Calculated properties

Formula, Symmetry, System, Method, Remark, Result
near-interfacial (V_O + 2 H) defect in the a-Al2O3/bixbyite In2O3(001) heterostructure, -, 5.2 Å into the a-Al2O3 from interface 1, r²SCAN, one site in one model; the passivant doesn't stay bonded at the defect; this method missed its lab check, "d(O-H), q = +4 0.962 Å; O-H stretch harmonic vibrational frequency in the +4 charge state 3803 cm^-1; anharmonic O-H stretch wavenumber, charge state +4 3636 cm^-1; harmonic ν̃(O–D) for defect charge +4 2768 cm^-1; ν_anh(O-D), charge +4 2679 cm^-1"
bixbyite In2O3, -, "N interstitial, charge +1, spin 1, about C1 symmetry, nucleus: In with 6 O at 2.09 to 2.36 Å and 1 N at 2.33 Å, 2.33 Å from the atom with the most spin", HSE06, -, quadrupolar coupling constant C_Q of ¹¹⁵In 137 MHz; asymmetry parameter η 0.61; site spin magnetisation (Voronoi-cell integration) 0.010 electrons; s-projected spin magnetization within the atom's PAW sphere -0.003 electrons; l = 1 component of the spin population in the atom's PAW sphere -0.002 electrons; d-orbital spin population in the atom's PAW sphere 0.009 electrons
bare GaAs(110), -, "reaction HfCl4 → HfCl3* + Cl* (dissociative adsorption), 1.35 nm² cell", ωB97M-V//r2SCAN+rVV10, not checked against measurements, adsorption energy of the reactant before it reacts (negative values mean binding) -1.28 eV; reaction energy relative to the separated reactants -0.90 eV
GaP, -, C interstitial, DD-RSH-CAM, a lower state may be missing; this method missed its lab check, highest stable charge state 1 e; lowest stable charge state -2 e
cyclo[CH2CH2CH2CH2CH2] adsorbed on Hf/N-terminated HfN(100), -, -, detailed balance with unit sticking on r2SCAN+rVV10//rev-vdW-DF2, the same calculation in rev-vdW-DF2 missed its lab check on binding energies; the program warned about an electronic state, log10 of the desorption rate constant in s⁻¹ at 200 °C 9.8; log10 of the desorption rate constant in s⁻¹ at 300 °C 10.8; log10 of the desorption rate constant in s⁻¹ at 400 °C 11.5
the gas-phase oxidative addition NbCp(CO)3 + SiH4 → NbH(SiH3)Cp(CO)3, -, -, r2SCAN-D4//ωB97X-D3(BJ), the same calculation in ωB97M-V missed its lab check on transition metals' reaction enthalpies, ΔH_rxn at 298 K -95.9 kJ mol⁻¹
Si, -, "complex of In on a lattice site and Zn on a lattice site, charge 0, spin 1/2, about Cs symmetry, nucleus: Si with 3 Si at 2.33 to 2.37 Å and 1 Zn at 2.38 Å, with the most spin, mean of 2 alike", DD-PBE0 on HSE06 geometries, the cell is far too small for this state; the isotropic part lacks core polarization, ²⁹Si isotropic hyperfine coupling constant -26.9 MHz; b(²⁹Si) (A∥ = a + 2b) -12.9 MHz
amorphous phase of In-Ga-Zn-O with 2:1:1 cation stoichiometry, -, "Zn atom (neighbours O at 1.92 and 1.93 Å; H at 1.64 and 1.65 Å; nearest metal In at 2.85 Å; 1.54 Å from the defect) at an O vacancy holding two H (charge 0; as two H on metals; the missing O was bonded to 1 In, 1 Ga and 1 Zn; nearest metals Zn at 1.5 Å, Ga at 2.0 Å, In at 2.2 Å, Ga at 2.8 Å and Zn at 3.7 Å)", HSE06 on r2SCAN geometries, "such values missed their lab check; a learned potential made the glass; the sign means little, as η is near 1", C_Q(⁶⁷Zn) -21.0 MHz; electric field gradient asymmetry parameter 0.97
CCHC(C)CHCHCC adsorbed on Ru(0001) precovered with 2.0 CN per nm², -, 1.02 nm² cell, r2SCAN+rVV10//rev-vdW-DF2, the same calculation in rev-vdW-DF2 missed its lab check on clean surfaces, "formation energy (reference species: CH4(g), H2(g)) 9.56 eV; coverage-induced change in adsorption energy from the clean surface (positive if weaker) 0.44 eV"
amorphous In-Zn mixed oxide with a molar In-to-Zn ratio of 1:2, -, "O atom (bonded to 1 In and 3 Zn; 3.36 Å from the defect) at interstitial H (charge -1; as H on metal; nearest metals Zn at 1.6 Å, Zn at 1.8 Å, Zn at 2.3 Å, Zn at 3.1 Å and In at 3.3 Å)", HSE06 on r2SCAN geometries, such values missed their lab check; a learned potential made the glass; usually not the lowest form at this charge; includes a lasting rearrangement of the glass, nuclear quadrupole coupling constant C_Q of ¹⁷O -3.57 MHz
wurtzite AlN, P63mc, "As on N's site, charge +2, spin 1, about Cs symmetry, nucleus: Al with 4 N at 1.85 to 2.15 Å, 1 As at 2.49 Å and 3 Al at 2.62 Å, 2.49 Å from the atom with the most spin", HSE06, the isotropic part lacks core polarization, isotropic ²⁷Al HFCC -21.1 MHz; b(²⁷Al) = (A_∥ − A_iso)/2 2.23 MHz
the gas-phase oxidative addition RhCl(PF3)2 + N2H4 → Rh(NH2)2Cl(PF3)2, -, -, r2SCAN-D4//ωB97X-D3(BJ), the same calculation in ωB97M-V missed its lab check on activation energies; a structure keeps a stray imaginary mode, enthalpic barrier at 298 K from infinitely separated reactants along the triplet reaction path 99.7 kJ mol⁻¹